Calculated properties

Q: What does DFT-r2SCAN give for Li4MgRh2Ge [P-4m2]?
A: The nearest neighbours (Li–Rh) is 2.52 Å, the nearest neighbours (Rh–Ge) is 2.52 Å, the nearest neighbours (Li–Li) is 2.56 Å and the nearest neighbours (Li–Mg) is 2.69 Å.

Q: What does r2SCAN+rVV10 give for Li6CaI8 [Fm-3m]?
A: The distance to the next valence band is 0.00 eV.

Q: What does r2SCAN+rVV10 give for the Mössbauer signal from 121Sb nuclei in CuScSb₂S₅ [Cmc2₁, #36]?
A: The mean isomer shift against InSb is -5.69 mm/s.

Task: estimate the r2SCAN+rVV10 result for Ba4AuP2 [Imma].
Answer: mean Bader basin volume (Ba) 36.0 Å³, mean Bader basin volume (Au) 47.2 Å³ and mean Bader basin volume (P) 43.7 Å³

Q: What does DFT-r2SCAN give for Y4IrSe2S [Imma]?
A: The mean interband ε2 from 800 to 2500 nm is 14.

Task: estimate the DFT-r2SCAN result for Pt₂ZrIn [Fm-3m, #225].
Answer: plasma frequency 5.93 eV, rms Fermi velocity 6.85 ×10⁵ m/s and resistivity times mean free path 9.85 ×10⁻¹⁶ Ω m²

Q: What does DFT-r2SCAN give for La2Ni6Al [P-3m1]?
A: The unscreened plasma energy of free electrons is 3.36 eV, the least unscreened plasma energy over polarisations is 3.16 eV, the lowest plasmon is 12.66 eV, the plasmonic quality −ε1/ε2 at 633 nm is 0.09, the sunlight absorbed by an opaque piece is 41 % and the daylight through a 10 nm film is 22 %.

Q: What does DFT-r2SCAN give for YGa₄ [Imma, #74]?
A: The shear modulus is 34.8 GPa, the Young's modulus is 90.5 GPa, the Poisson ratio is 0.30, the density is 6.53 g/cm³, the hydrostatic bulk modulus is 75.1 GPa and the universal anisotropy index is 0.54.

Q: What does DFT-r2SCAN give for VRh₂Cu [Pmmn, #59]?
A: The permittivity at 633 nm (ε1) is 4.0 and the permittivity at 633 nm (ε2) is 46.

Task: estimate the DFT-r2SCAN result for LaPtSn3 [Cmmm].
Answer: unscreened plasma energy of free electrons 3.68 eV, least unscreened plasma energy over polarisations 2.07 eV, lowest plasmon 12.75 eV, sunlight absorbed by an opaque piece 45 %, daylight through a 10 nm film 23 % and width of hyperbolic range 0.00 eV

Task: estimate the DFT-r2SCAN result for LaNiCuP₂ [I-4m2, #119].
Answer: field gradient Vzz (P) 3.23 ×10²¹ V/m² and field gradient's asymmetry (P) 0.05

Task: estimate the r2SCAN+rVV10 result for C₁₈H₁₂CuS₁₂ [P-1, #2].
Answer: mean Bader basin volume (Cu) 13.8 Å³, mean Bader basin volume (C) 9.3 Å³, mean Bader basin volume (H) 6.0 Å³ and mean Bader basin volume (S) 23.5 Å³

Task: estimate the r2SCAN+U shifted to the HSE06 gap result for CaCo₃O(PO₄)₃ [P2₁/m, #11].
Answer: refractive index at 589 nm (at 10° from c) 2.02, refractive index at 589 nm (along b) 2.18 and refractive index at 589 nm (at 20° from a) 2.22

Task: estimate the DFT-r2SCAN result for LaPt₂Zn₃ [P6/mmm, #191] (remark: metallic, and in good metals electrons carry most of the heat).
Answer: electronic thermal conductivity by Wiedemann Franz at 300 K 57 W/(m K), bulk over shear modulus 2.71, longitudinal sound speed 4.07 km/s, transverse sound speed 2.03 km/s, mean sound speed 2.27 km/s, Debye temperature 258 K and minimum lattice thermal conductivity 0.66 W/(m K)

Q: What does DFT-r2SCAN give for Ca₂CdIrO₆ [R-3, #148]?
A: The formation energy is -1.91 eV/atom.

Task: estimate the r2SCAN+rVV10 result for BiCuTe₂ [Pnma, #62].
Answer: nearest neighbours (Cu–Te) 2.55 Å and nearest neighbours (Bi–Te) 2.91 Å

Task: estimate the DFT-r2SCAN result for ScAu₂Ge [Cmcm, #63].
Answer: interband ε2 (3 eV) 17 and interband ε2 (5 eV) 8.8

Task: estimate the DFT-HSE06 result for LaCu₃O₄ [Pm-3n, #223].
Answer: calculated band gap 0.00 eV

Q: What does DFT-r2SCAN give for CrPd₁₅Zn₄ [P4/mmm, #123]?
A: The formation energy is -0.29 eV/atom.

Q: What does r2SCAN shifted to the HSE06 gap give for Zr₂ON₂ [P1, #1]?
A: The refractive index at 589 nm (at 13° from b) is 2.67, the refractive index at 589 nm (at 26° from a) is 2.69 and the refractive index at 589 nm (at 36° from c) is 2.71.

Q: What does DFT-r2SCAN give for Ca2MgPtAl3Ge2 [Amm2]?
A: The plasma frequency is 3.64 eV, the rms Fermi velocity is 5.90 ×10⁵ m/s, the resistivity times mean free path is 23.6 ×10⁻¹⁶ Ω m², the lowest plasma frequency is 3.48 eV, the highest plasma frequency is 3.74 eV and the resistivity times mean free path along best axis is 21.9 ×10⁻¹⁶ Ω m².

Q: What does r2SCAN+rVV10 give for Tl₃La₂NpSe₆ [C2/m, #12]?
A: The volume is 31.1 Å³/atom.

Task: estimate the DFT-r2SCAN result for Ce₃ScHf₂P₆ [C2/m, #12].
Answer: calculated band gap 0.00 eV

Task: estimate the DFT-r2SCAN result for Mg₂Pt₅Si [Pbam, #55].
Answer: permittivity at 633 nm (ε1) -11 and permittivity at 633 nm (ε2) 32